Calculations on Al₄TiIr₃ [#10] with DFT (r2SCAN) yield a ΔH_f of -0.83 eV/atom.
Calculations on KGe₆ [#63] with hybrid DFT (HSE06) yield a ΔH_f of 0.01 eV/atom.
With hybrid DFT (HSE06), we obtain for Fe4As3PSe4 [P-1] (P-1 order with 40% unlike pairs) a ΔH_f of -0.05 eV/atom.
With DFT (PBEsol), we obtain for Ga₅N₂PAs₂ [#160] a ΔH_f of -0.16 eV/atom.
Calculations on Sn₄VS₈Se₂ [#156] with r2SCAN+rVV10 yield a ΔH_f of -0.61 eV/atom.
With DFT (r2SCAN), we obtain for In₄HgPd [#123] a ΔH_f of -0.25 eV/atom.
With MS0, we obtain for Au₅Mn₂Si [#55] (remark: doubtful: it includes the strain energy of another functional's geometry) a ΔH_f of -0.14 eV/atom.
With SCAN, we obtain for RuLaGeSi [#11] (remark: doubtful: it includes the strain energy of another functional's geometry) a ΔH_f of -0.92 eV/atom.
Calculations on strontium superoxide [#10] with r2SCAN+D3(BJ) yield a ΔH_f of -1.05 eV/atom.
With SevenNet-l3i5 (machine-learned potential), we obtain for In₂ZnS₂TeSe [#1] a ΔH_f of -0.56 eV/atom.
With DFT (r2SCAN), we obtain for GaFeMn₆O₂ [#225] (remark: doubtful) a ΔH_f of -0.56 eV/atom.
Calculations on Mg3Al2O6 [R3m] with SevenNet-l3i5 (machine-learned potential) yield a ΔH_f of -2.74 eV/atom.
Calculations on barium platinate [#194] with TPSS yield a ΔH_f of -1.55 eV/atom.
Calculations on TlLa₅Se₄ [#87] with PET-OMat-S (machine-learned potential) yield a ΔH_f of -1.66 eV/atom.
With OFR2, we obtain for Cd₇S₅SeTe [#160] (remark: doubtful: it includes the strain energy of another functional's geometry) a ΔH_f of -0.59 eV/atom.
Calculations on Cu6AlGe [P4/mmm] with vdW-DF (remark: doubtful: it includes the strain energy of another functional's geometry) yield a ΔH_f of 0.03 eV/atom.